Simulation summary

rutile SnO2 (P4_2/mnm), Re replacing Sn, charge +2, spin 1/2, about D2h symmetry, nucleus: O with 3 Sn at 2.04 to 2.07 Å, 5.67 Å from the atom with the most spin, mean of 4 alike
functional: HSE06 hybrid DFT
¹⁷O Fermi contact term: -0.67 MHz
A_dip(¹⁷O) (A∥ = A_iso + 2A_dip): -0.19 MHz
nuclear quadrupole coupling constant of ¹⁷O: 6.65 MHz
quadrupolar asymmetry parameter η_Q: 0.13
net unpaired spin inside the atomic Voronoi polyhedron: 0.001 electrons
integrated p spin density inside the atomic PAW sphere: 0.001 electrons

amorphous phase of In-Ga-Zn-O with 1:3:2 cation stoichiometry, O atom (neighbours Ga at 1.83 Å (which has 4 O), Zn at 2.03 Å (4 O), Zn at 2.06 Å (4 O), In at 2.30 Å (6 O)), quenched, defect-free, sample ID 5, 1 eV broadening applied, energy calibrant: measured ZnO peak
functional: r²SCAN with half a core hole
remark: not checked against measurements; a learned potential made the glass
σ_peak (O K-edge absorption, 1st of 3 peaks): 1.23 Mb
O K-edge XAS intensity at the top of peak 2 of 3 (as a cross section): 1.31 Mb
O K-edge XANES intensity at the top of peak 3 of 3 (as a cross section): 0.44 Mb

the reaction Mo((CH3)3CN)2(N(CH3)2)2* → Mo(CH3C(CH2)(CH3)N)((CH3)3CN)(N(CH3)2)2* + H* on Si-terminated tetragonal MoSi2(112) precovered with 1.8 (CH3)3CN per nm², 1.65 nm² cell
functional: r²SCAN+rVV10//rev-vdW-DF2
remark: the same calculation in rev-vdW-DF2 missed its lab check on clean surfaces' barriers; the surface itself rearranges
barrier height from the adsorbed reactant to the transition state: 2.13 eV
TS energy vs. gas-phase reactant: -0.03 eV

hydroxylated α-cristobalite SiO2(101) (single silanols, 4.9 OH/nm²), reaction O-GaMe2* + OH → O-GaMe(CH2)* + H2O (hydrogen abstraction by a radical; following O-H* + GaMe3 → O-GaMe2* + CH4; the grafted Ga is bonded to one O and one OH of the surface), cell area 1.63 nm²
functional: r²SCAN+rVV10
remark: the saddle may be that of another motion
saddle-point distance R(O···H) of the bond formed in the reaction: 2.18 Å
TS bond length of the scissile C-H bond: 1.10 Å

otherwise clean Si0.5Ge0.5(001)-2×1, strained to the lattice of Si (−2.0%), reaction SnH2* → SnH* + H* (decomposition of an adsorbed fragment; the group's H moves to a surface Si atom that is two bonds from its site) bridging the two atoms of one dimer (Si and Si), 2.36 nm² cell
functional: transition-state theory on rev-vdW-DF2//r²SCAN+rVV10
remark: r2SCAN+rVV10 missed its lab check on barriers; may be too high, as neighbouring dimers tilt alike at a saddle; may include a dimer's change of tilt; one random arrangement of the alloy
log10 of the rate constant in s⁻¹ at 400 °C: 10.8
log10 of the rate constant in s⁻¹ at 600 °C: 11.2
log10 of the rate constant in s⁻¹ at 800 °C: 11.5
log10 of the rate constant in s⁻¹ at 1000 °C: 11.7

wurtzite GaN, In–O defect pair (In_Ga–O_N), charge +1, atom: In with 3 N at 2.08 to 2.09 Å and 1 O at 2.17 Å, part of the defect
functional: r2SCAN meta-GGA
ground-state Bader charge of In: 1.58 e

interstitial Pb in a-SiN:H with 20 at.% H, net charge 0, mean of per-cell minimum-energy sites
functional: DD-PBE0 on r²SCAN geometries
remark: not checked against measurements; the glass is a bond-switching model; the guest binds to a flaw of the glass in some cells
solution energy referenced to the isolated Pb atom: -0.94 eV

amorphous indium gallium oxide with an atomic In:Ga ratio of 3:1, O atom (neighbours Ga at 1.89 Å (which has 4 O), Ga at 1.91 Å (3 O), In at 2.38 Å (6 O), In at 2.44 Å (7 O); 3.16 Å from the defect) at an O vacancy with one H 2.6 Å away (charge 0; as H on metal; the missing O was bonded to 2 In and 1 Ga; the metals nearest to the vacant site are Ga at 1.9 Å, In at 2.3 Å, In at 2.3 Å, Ga at 3.0 Å and In at 3.4 Å)
functional: HSE06 on r²SCAN geometries
remark: a learned potential made the glass; this form is never the stable one in HSE06
s-projected atomic spin population (PAW sphere): 0.005 electrons
p component of the local spin magnetization in the PAW sphere: 0.049 electrons

P-doped 2H-WSe2 (P63/mmc) with 2.08% of Se sites substituted (6.7×10²⁰ cm⁻³), ordered uncharged dopants in a bulk layered crystal, r2SCAN+rVV10-optimized lattice of the undoped material, spin-orbit effects ignored
functional: TASK on r²SCAN+rVV10 geometries
remark: the same calculation in HSE06 missed its lab check
hole optical mass from rigid-band filling of the pure host to the same carrier concentration: 0.816 m0
unscreened Drude plasma frequency of the pure host with equivalent rigid-band hole doping: 1.07 eV

Zn(C2H5)2 adsorbed on Mo(110) already carrying 5.3 Br adatoms per square nanometre, supercell area of 1.12 nm²
functional: r²SCAN+rVV10//rev-vdW-DF2
remark: the same calculation in rev-vdW-DF2 missed its lab check on clean surfaces; the layer rearranges into a higher form than its reference, and a lower one may exist; an adsorbed state may be short-lived; it may split as it lands
ΔE_ads relative to the clean surface (positive = weaker adsorption): 0.54 eV

polar Pca2₁ HfO2 containing Sc on 6.25% of cation sites together with compensating O-site vacancies on 1.56% of O sites, in-plane lattice fixed to the polar phase's (111) plane at -3% biaxial strain, most stable orientation of this phase, one Hf30Sc2O63 special quasirandom structure
functional: r2SCAN meta-GGA
remark: not checked against measurements
shortest axis of the pseudocubic unit cell: 4.986 Å
intermediate pseudocubic lattice constant: 5.024 Å
largest pseudocubic lattice parameter: 5.168 Å

gas-phase protolysis SiH3N(CH3)2 + HN(CH3)2 → SiH2(N(CH3)2)2 + H2
functional: transition-state theory with Eckart tunneling on r²SCAN-D4//ωB97X-D3(BJ)
remark: the same calculation in ωB97M-V missed its lab check on rates
log10 of the high-pressure-limit rate constant (cm³ molecule⁻¹ s⁻¹) at 100 °C: -29.5
log10 of the high-pressure-limit rate constant (cm³ molecule⁻¹ s⁻¹) at 200 °C: -26.6
log10 of the high-pressure-limit rate constant (cm³ molecule⁻¹ s⁻¹) at 300 °C: -24.7
log10 of the high-pressure-limit rate constant (cm³ molecule⁻¹ s⁻¹) at 400 °C: -23.2

monoclinic HfO2 (P21/c), N on O's site next to interstitial Li, charge +1, spin 1/2, on the O site with 3 Hf at a mean 2.08 Å, about C1 symmetry
functional: HSE06 hybrid DFT
remark: this charge is never the stable one
total hafnium spin population: 0.00 electrons
total lithium spin population: 0.00 electrons
total nitrogen spin population: 0.84 electrons
total oxygen spin population: 0.15 electrons

amorphous phase of In-Ga-Zn-O with 2:1:3 cation stoichiometry, Zn atom (with a share of the trapped electrons; neighbours O at 2.01, 2.05 and 2.09 Å; nearest metal In at 2.77 Å; 3.52 Å from the defect) at interstitial H (charge -1; as a hydroxyl; nearest metals Zn at 2.5 Å, In at 2.5 Å, Zn at 2.5 Å, Zn at 2.6 Å and In at 2.7 Å)
functional: r2SCAN meta-GGA
remark: not checked against measurements; a learned potential made the glass; it may ionize in a larger cell; metals trap two of the electrons, and in HSE06 such forms are almost never as stable as charge +1; without the cell's charged background, about 0.2 eV higher per unit of positive charge; with the core hole its sign may differ
ΔE_B(Zn 1s, initial state) with respect to the pristine-film Zn average: 0.38 eV
Zn 1s binding energy shift without final-state effects, relative to the same atom in the absence of the defect: 0.33 eV

NbOI2-type monolayer NbOClBr oriented with Cl above and Br below, energy-minimized from a polar starting model
functional: DFT (PBEsol)
remark: the same calculation in r2SCAN+rVV10 missed its lab check
metal off-centering along the M–O chain direction: 0.108 Å

polar orthorhombic (Pca21) HfO2 with Gd on 6.25% of the cation sites and compensating vacancies on 1.56% of the O sites, clamped to the polar phase's (111) plane at +3% biaxial strain, in its own lowest orientation, one quasi-random Hf30Gd2O63 cell
functional: HSE06 on r²SCAN+rVV10 geometries
remark: not checked against measurements; 4f levels left out
calculated E_gap (counting any defect levels): 5.06 eV

a free-standing (110) film of 4 cation layers cut from rutile (P42/mnm) GeO2, 2×1 cell, with 1 × (O replaced by 2 Cl) on each face per 36 Å² cell
functional: r²SCAN+rVV10
remark: not checked against measurements; the k-mesh can miss a band edge
ionisation energy (mean of both faces): 8.10 eV
mean of the top- and bottom-surface EAs: 5.73 eV
calculated E_gap (counting any surface states): 2.37 eV

the gas-phase dissociative ionization e⁻ + Se(OH)(OtBu) → Se(OtBu)⁺ + OH + 2 e⁻
functional: CCSD(T)//ωB97X-D3(BJ)
remark: not checked against measurements
thermochemical onset at 0 K: 11.14 eV

beta-Ga2O3 (C2/m), Bi on Ga's site, octahedral Ga site, neutral, 1e20 defects/cm³, 300 K, relaxation-time approximation
functional: r²SCAN + T-matrix and Boltzmann transport
remark: this method missed its lab check
cut-off frequency below which phonon modes account for 50% of the lattice heat conduction: 2.4 THz
MFP at the 50% point of the phonon thermal conductivity accumulation function: 30 nm

reaction Ru(C2H5)(C5H5)(CO)2 + GeH4 → RuH(C5H5)(CO)2 + GeH3CH2CH3 in the gas phase
functional: ωB97X-D3(BJ)
interatomic distance R(Ru-H) of the newly created bond in the first product: 1.58 Å
Ru-H Mayer BO (bond formed, product 1): 0.82
first product's Hirshfeld charge on ruthenium: 0.26 e
d(Ge–C) of the new bond in the second product: 1.95 Å
Mayer bond order of the new Ge-C bond in the second product: 1.02
partial atomic charge of germanium in the second product (Hirshfeld method): 0.27 e

fluorinated bixbyite In2O3(111), with 10.1 F per nm², etch step *InF3 + *O + HF(g) + HF(g) → *InF3-F + *O-H + HF(g) (HF splitting its H-F bond over InF3 and O, with a second HF as the proton's relay), at a site with one In that starts bonded to O at 2.09, O at 2.17, O at 2.29, F at 2.11, F at 2.16 and F at 2.24 Å, 1.78 nm² cell
functional: RPBE//r²SCAN+rVV10
remark: not checked against measurements; a surface atom is also pulled from its site; the surface has many forms, and lower ones may exist
energy of the separated products relative to the separated reactants: 0.05 eV
energy of the adsorbed products relative to the separated reactants: -0.26 eV
desorption energy of the gas-phase product: 0.31 eV

gaseous CH2ClBr, name: bromochloromethane
functional: binary-encounter-Bethe (BEB) theory on G0W0 levels//ωB97X-D3(BJ)
remark: this method missed its lab check
σ_max (total electron-impact ionization): 10.4 Å²

substitutional nitrogen (N_O) near the interface in an amorphous HfO2-on-InGaZn4O7 stack, both layers amorphous, interface 2, depth 6.5 Å into a-InGaZn4O7, CN(Ga) = 1, CN(In) = 1, CN(Zn) = 2
functional: HSE06 hybrid DFT
remark: one site in one model; a metastable level; the glass itself may hold the carrier; includes a wider rearrangement of the stack; not converged with the cell's size; this method missed its lab check
thermodynamic transition level ε(+2/+1) relative to the valence band maximum of amorphous InGaZn4O7: 2.08 eV
E_c − E(+2/+1), amorphous InGaZn4O7: 0.39 eV
thermodynamic transition level ε(+2/+1) relative to the valence band maximum of amorphous HfO2: 2.12 eV
E_c − E(+2/+1), amorphous HfO2: 3.44 eV
thermodynamic transition level ε(+1/0) relative to the valence band maximum of amorphous InGaZn4O7: 1.66 eV
E_c − E(+1/0), amorphous InGaZn4O7: 0.81 eV

amorphous gallium zinc oxide with an atomic Ga:Zn ratio of 5:1, O atom (of those within 4 Å) whose 1s level changes most at an O vacancy (charge +2)
functional: r²SCAN with a full core hole
remark: such values missed their lab check; a learned potential made the glass; some sites include a lasting rearrangement of the glass
site-averaged O K-edge XANES centroid for O coordinated by 3 Ga (20 sites, range 528–548 eV, broadening 1 eV, aligned to the experimental ZnO peak): 538.65 eV
center of gravity of the O K-edge absorption between 528 and 548 eV, averaged over the 5 sites with 3 Ga and 1 Zn nearest neighbors (1 eV broadening, calibrated against the experimental ZnO peak): 538.67 eV
O K-edge XANES onset energy shift with respect to the same atom in the defect-free host, 35-site average: 0.04 eV
shift of the O K-edge absorption threshold with respect to the same atom in the absence of the defect, minimum across 35 sites: -1.40 eV
edge-onset shift ΔE in the O K-edge absorption spectrum versus the same atom in the defect-free host, highest of 35 sites: 1.15 eV
standard deviation (1σ) of the O K-edge absorption onset shift over 35 sites: 0.56 eV